{"compound": "clean (110) facet of Mo", "system": "reaction MoCl5 → MoCl4* + Cl* at a full inhibitor layer of aniline (bound by aniline → C6H6N* + ½ H2; 2.6 per nm²), lateral cell area: 1.54 nm²", "method": "optB88-vdW//r2SCAN+rVV10", "remark": "not checked against measurements; the inhibitors move aside, over an unknown barrier", "reaction energy before product desorption, relative to the separated reactants [eV]": -1.91}
{"compound": "Si(100)-2×1:H, with a single H on every dimer atom", "system": "reaction Si-H* + Mo(C6H6)2 → Si-Mo(C6H6)(C6H6·H)*, lateral cell area: 1.18 nm²", "method": "HSE06-D3(BJ)//r2SCAN+rVV10", "remark": "not checked against measurements; a structure isn't fully relaxed", "reaction energy before product desorption, relative to the separated reactants [eV]": -0.55}
{"compound": "Cu2O(100) with 5.6 bridging OH per nm² (a model of copper's native oxide)", "system": "reaction C2H3O2* + H2 → AcOH + H* at a full inhibitor layer of acetic acid (bound by AcOH + OH* → C2H3O2* + H2O; 5.6 per nm²), 1.43 nm² cell", "method": "optB88-vdW//r2SCAN+rVV10", "remark": "r2SCAN+rVV10 missed its lab check on layers' densities and losses; the reference surface relaxed to a lower form", "reaction energy from the separated reactants to the separated products [eV]": 0.66}
{"compound": "amorphous SiO2 with 4.1 OH/nm²", "system": "reaction Ru(tmm)(CO)3 → Ru(tmm)(CO)2* + CO (Ru(tmm)(CO)3 = tricarbonyl(trimethylenemethane)ruthenium) at a full inhibitor layer of 2,2,6,6-tetramethyl-3,5-heptanedione (enol) (bound by Hthd + OH* → C11H19O2* + H2O; 1.4 per nm²), less one molecule per cell,, lateral cell area: 1.45 nm²", "method": "r2SCAN+rVV10", "remark": "not checked against measurements; one patch of a glass that a learned potential made; the slab has a lower form", "reaction energy before product desorption, relative to the separated reactants [eV]": 0.54, "reaction energy from the separated reactants to the separated products [eV]": 0.80}